Computed values

In3Co in P4_2/mnm was studied in r2SCAN+SOC (remark: The undoped crystal's own electrons and holes change the coefficient by 10 μV/K or more up to 10²¹ per cm³ at 300 K, up to 10²¹ at 600 K and up to 10²¹ at 900 K, and the second set's often at heavier doping and lower temperature too. Those values, of which some even have their sign reversed, hang on the overlap, and on giving electrons and holes the same relaxation time), where its σa/τ (undoped, 300 K) equals 92 ×10¹⁸ per Ω m s, its σa/τ (undoped, 600 K) equals 92 ×10¹⁸ per Ω m s, its σa/τ (undoped, 900 K) equals 95 ×10¹⁸ per Ω m s, its σc/τ (undoped, 300 K) equals 110 ×10¹⁸ per Ω m s, its σc/τ (undoped, 600 K) equals 110 ×10¹⁸ per Ω m s and its σc/τ (undoped, 900 K) equals 120 ×10¹⁸ per Ω m s.
Cu2SrO4 in I4_1/a was studied in r2SCAN+SOC (remark: The undoped crystal's own electrons and holes change the coefficient by 10 μV/K or more up to 10¹⁸ per cm³ at 600 K and up to 10¹⁹ at 900 K, and the second set's often at heavier doping and lower temperature too. Those values, of which some even have their sign reversed, hang on the gap, and on giving electrons and holes the same relaxation time. r2SCAN usually makes a gap too narrow. HSE06 gives these bands a gap of 2.30 eV; The holes are so heavy that they may hop rather than move in bands, which the calculation assumes), where its intrinsic electrical conductivity divided by the relaxation time at 600 K equals 0.00084 ×10¹⁸ per Ω m s and its intrinsic electrical conductivity divided by the relaxation time at 900 K equals 0.031 ×10¹⁸ per Ω m s.
SiAsSe3 in R-3 was studied in r2SCAN+SOC, where its σa/τ (undoped, 900 K) equals 0.0023 ×10¹⁸ per Ω m s and its σc/τ (undoped, 900 K) equals 0.0039 ×10¹⁸ per Ω m s.
Sr5As4 in Cmce was studied in r2SCAN+SOC (remark: The undoped crystal's own electrons and holes change the coefficient by 10 μV/K or more up to 10¹⁸ per cm³ at 600 K and up to 10¹⁹ at 900 K, and the second set's often at heavier doping and lower temperature too. Those values hang on the gap, and on giving electrons and holes the same relaxation time. r2SCAN usually makes a gap too narrow. HSE06 gives these bands a gap of 1.03 eV), where its intrinsic electrical conductivity divided by the relaxation time at 600 K equals 0.019 ×10¹⁸ per Ω m s and its intrinsic electrical conductivity divided by the relaxation time at 900 K equals 0.27 ×10¹⁸ per Ω m s.
MgRuSn4 in I4/mcm was studied in HSE06+SOC, where its intrinsic electrical conductivity divided by the relaxation time at room temperature equals 140 ×10¹⁸ per Ω m s, its intrinsic electrical conductivity divided by the relaxation time at 600 K equals 150 ×10¹⁸ per Ω m s and its intrinsic electrical conductivity divided by the relaxation time at 900 K equals 160 ×10¹⁸ per Ω m s.
Li7Ge2 in Cmmm was studied in HSE06+SOC, where its σa/τ (undoped, 300 K) equals 98 ×10¹⁸ per Ω m s, its σa/τ (undoped, 600 K) equals 97 ×10¹⁸ per Ω m s, its σa/τ (undoped, 900 K) equals 95 ×10¹⁸ per Ω m s, its σbb/τ at zero doping and T = 300 K equals 26 ×10¹⁸ per Ω m s, its σbb/τ at zero doping and T = 600 K equals 26 ×10¹⁸ per Ω m s and its σbb/τ at zero doping and T = 900 K equals 27 ×10¹⁸ per Ω m s.
PdBaS2 in Cmcm was studied in HSE06+SOC, where its intrinsic electrical conductivity divided by the relaxation time at 600 K equals 8.2e-05 ×10¹⁸ per Ω m s and its intrinsic electrical conductivity divided by the relaxation time at 900 K equals 0.0068 ×10¹⁸ per Ω m s.
K2Cd2O3 in P21/c was studied in r2SCAN+SOC (remark: The undoped crystal's own electrons and holes change the coefficient by 10 μV/K or more up to 10¹⁸ per cm³ at 900 K, and the second set's often at heavier doping and lower temperature too. Those values hang on the gap, and on giving electrons and holes the same relaxation time. r2SCAN usually makes a gap too narrow. HSE06 gives these bands a gap of 1.93 eV), where its largest principal value of the undoped σ/τ tensor at 600 K equals 0.00022 ×10¹⁸ per Ω m s, its largest principal value of the undoped σ/τ tensor at 900 K equals 0.015 ×10¹⁸ per Ω m s, its second-highest principal conductivity over scattering time at 600 K without doping equals 0.00021 ×10¹⁸ per Ω m s, its second-highest principal conductivity over scattering time at 900 K without doping equals 0.014 ×10¹⁸ per Ω m s, its σ/τ (no doping, third principal direction, T = 600 K) equals 0.00017 ×10¹⁸ per Ω m s and its σ/τ (no doping, third principal direction, T = 900 K) equals 0.012 ×10¹⁸ per Ω m s.
Within HSE06+SOC, CuAu-I-type Ga2SbAs is found to have a σa/τ (undoped, 300 K) of 6.2e-05 ×10¹⁸ per Ω m s, a σa/τ (undoped, 600 K) of 0.020 ×10¹⁸ per Ω m s, a σa/τ (undoped, 900 K) of 0.20 ×10¹⁸ per Ω m s, a σc/τ (undoped, 300 K) of 5.7e-05 ×10¹⁸ per Ω m s, a σc/τ (undoped, 600 K) of 0.019 ×10¹⁸ per Ω m s and a σc/τ (undoped, 900 K) of 0.19 ×10¹⁸ per Ω m s.
TiGeTe6 in C2/m was studied in r2SCAN+SOC (remark: The undoped crystal's own electrons and holes change the coefficient by 10 μV/K or more up to 10¹⁹ per cm³ at 600 K and up to 10²⁰ at 900 K, and the second set's often at heavier doping and lower temperature too. Those values, of which some even have their sign reversed, hang on the gap, and on giving electrons and holes the same relaxation time. r2SCAN usually makes a gap too narrow. HSE06 gives these bands a gap of 0.48 eV), where its largest principal value of the undoped σ/τ tensor at room temperature equals 0.0098 ×10¹⁸ per Ω m s, its largest principal value of the undoped σ/τ tensor at 600 K equals 0.64 ×10¹⁸ per Ω m s, its largest principal value of the undoped σ/τ tensor at 900 K equals 3.1 ×10¹⁸ per Ω m s, its second-highest principal conductivity over scattering time at room temperature without doping equals 0.0086 ×10¹⁸ per Ω m s, its second-highest principal conductivity over scattering time at 600 K without doping equals 0.64 ×10¹⁸ per Ω m s and its second-highest principal conductivity over scattering time at 900 K without doping equals 2.9 ×10¹⁸ per Ω m s.
PdLuAs in P-62m was studied in HSE06+SOC, where its σa/τ (undoped, 300 K) equals 24 ×10¹⁸ per Ω m s, its σa/τ (undoped, 600 K) equals 26 ×10¹⁸ per Ω m s, its σa/τ (undoped, 900 K) equals 29 ×10¹⁸ per Ω m s, its σc/τ (undoped, 300 K) equals 71 ×10¹⁸ per Ω m s, its σc/τ (undoped, 600 K) equals 77 ×10¹⁸ per Ω m s and its σc/τ (undoped, 900 K) equals 89 ×10¹⁸ per Ω m s.
Within HSE06+SOC, AuScSi in P-6m2 is found to have a σa/τ (undoped, 300 K) of 50 ×10¹⁸ per Ω m s, a σa/τ (undoped, 600 K) of 55 ×10¹⁸ per Ω m s, a σa/τ (undoped, 900 K) of 62 ×10¹⁸ per Ω m s, a σc/τ (undoped, 300 K) of 30 ×10¹⁸ per Ω m s, a σc/τ (undoped, 600 K) of 29 ×10¹⁸ per Ω m s and a σc/τ (undoped, 900 K) of 29 ×10¹⁸ per Ω m s.
Within r2SCAN+SOC, HoTlS2 in R-3m is found to have an intrinsic electrical conductivity divided by the relaxation time at 900 K of 0.00045 ×10¹⁸ per Ω m s.
Within r2SCAN+SOC, Ba2SiN2 in Cmce (remark: The undoped crystal's own electrons and holes change the coefficient by 10 μV/K or more up to 10²⁰ per cm³ at 300 K, up to 10²⁰ at 600 K and up to 10²¹ at 900 K, and the second set's often at heavier doping and lower temperature too. Those values, of which some even have their sign reversed, hang on the overlap, and on giving electrons and holes the same relaxation time. r2SCAN can close a real gap) is found to have an intrinsic electrical conductivity divided by the relaxation time at room temperature of 11 ×10¹⁸ per Ω m s, an intrinsic electrical conductivity divided by the relaxation time at 600 K of 20 ×10¹⁸ per Ω m s and an intrinsic electrical conductivity divided by the relaxation time at 900 K of 27 ×10¹⁸ per Ω m s.
ZrS2 in R-3m was studied in HSE06+SOC, where its intrinsic electrical conductivity divided by the relaxation time at 900 K equals 0.00099 ×10¹⁸ per Ω m s.
Ga8As7P in F-43m was studied in HSE06+SOC, where its intrinsic electrical conductivity divided by the relaxation time at 900 K equals 0.00071 ×10¹⁸ per Ω m s.